Simulation summary

| Formula | System | Method | Remark | Result |
|---|---|---|---|---|
| clean W(110) | reaction HfCp(NMe2)3 → C11H22HfN3* + H* (by C-H scission; HfCp(NMe2)3 = (cyclopentadienyl)tris(dimethylamido)hafnium) at a full inhibitor layer of 1-octanethiol (bound by OctSH → C8H17S* + ½ H2; 6.1 per nm²), less one molecule per cell,, supercell area 1.48 nm², p_gas = 10 Pa | transition-state theory on optB88-vdW//r2SCAN+rVV10 | not checked against measurements; from a constrained structure, not a true saddle; with estimated vibrations | Arrhenius parameter Ea for the rate constant from the adsorbed state at 250 °C 4.96 eV; common logarithm of the forward reaction rate coefficient (per second, from the adsorbed state) at 250 °C -39.6; log10 of the reaction probability at 250 °C -52.0 |
| aminated monoclinic HfO2(001), with 3.8 bridging NH2 and 3.8 bridging OH per nm² | reaction [C6H6N]* + MoO2Cl2 → Cl* + [C6H6N]MoO2Cl at a full inhibitor layer of aniline (bound by aniline + NH2* → C6H6N* + NH3; 3.8 per nm²), 1.06 nm² cell, gas at 10 Pa | transition-state theory on optB88-vdW//r2SCAN+rVV10 | not checked against measurements; the slab has a lower form; with estimated vibrations | activation energy from the local Arrhenius slope for gaseous product desorption at 400 °C 0.94 eV; log10 of the first-order rate constant for desorption of the gaseous product in s⁻¹ at 400 °C 11.8 |